First-principles data

RuCuBe2 in P4/mmm, (111) surface | r2SCAN | workfunction: 4.8 eV
Gd2PdAl3 in P21/m, (201) surface | r2SCAN | workfunction: 3.4 eV
Cu4 In1 Mg1 in F-43m, (1 1 0)-oriented surface | PBEsol | workfunction: 4.2 eV
TbAl4 in Imma, (112) surface | r2SCAN | workfunction: 4.2 eV
Co3 Ga2 in R-3m, (01-12)-oriented surface | r2SCAN | workfunction: 4.6 eV
Sc2Au in Pnma, (001) surface | r2SCAN | workfunction: 3.0 eV
C1 Nb3 in Pmmn, (0 2 1)-oriented surface | r2SCAN | workfunction: 4.0 eV
Al1 C1 Y1 in Cmcm, (1 3 0)-oriented surface | r2SCAN | workfunction: 2.8 eV